Calculated properties

Q: What does PBEsol give for Al₂WTi₂ (C2/m) (at 5 GPa)?
A: The volume is 15.2 Å³ per atom.

Q: What does HSE03 give for Al₅AgCo₄ (P4/mmm)?
A: The density of states within about 0.2 eV of the Fermi level is 0.283 states/eV per atom, the spin polarisation near the Fermi level is -7.37 % and the largest spin moment on one atom is 1.201 μB.

Task: estimate the PBEsol result for BiFeO₃ (Pm-3m) (remark: not the ground state).
Answer: net moment 0.00 μB per atom
Experimentally, BiFeO3 (perovskite) has a saturation moment per atom of 0.01 μB (in a saturating field, 5 K, weak ferromagnetism of canted antiferromagnet, epitaxial film, SQUID magnetometry).

Q: What does MACE-MPA-0 (machine-learned potential) give for In₂Pd₁₂ZrHf (I4/mmm)?
A: The shear modulus (Hill average) is 66.28 GPa, the Young's modulus (Hill average) is 174.0 GPa, the elastic constant C11 is 259.9 GPa, the elastic constant C12 is 86.76 GPa, the elastic constant C13 is 119.8 GPa and the elastic constant C33 is 222.7 GPa.

Q: What does PET-OMat-S (machine-learned potential) give for Pb₃PtBa (I4mm)?
A: The volume is 31.0 Å³ per atom.

Task: estimate the PBEsol result for Ba3Cd4Ge2 (C2/m).
Answer: density of states within about 0.2 eV of the Fermi level 0.502 states/eV per atom

Task: estimate the AM05 result for AlLa₄SbSe₂ (P2/m).
Answer: density of states within about 0.2 eV of the Fermi level 0.494 states/eV per atom

Task: estimate the PBEsol result for Hg₃Mg₂SeSTe₃ (C222₁).
Answer: mean electron mass 0.05 electron masses

Task: estimate the PET-MAD-S 1.6 (machine-learned potential) result for YHfGe (I4/mmm) (remark: without LO-TO splitting).
Answer: top optical phonon 174 cm⁻¹

Task: estimate the r2SCAN result for AgCuF₂ (Pmma).
Answer: volume 12.5 Å³ per atom

Q: What does r2SCAN give for LuZrSi2 (Amm2)?
A: The transverse speed of sound in a polycrystal is 3.382 km/s and the elastic Debye temperature is 420.6 K.

Task: estimate the r2SCAN result for HgGa4As4S (R3m).
Answer: lattice constant a 4.025 Å, lattice constant c 49.86 Å, density 5.779 g/cm³ and mean distance to the nearest neighbour 2.431 Å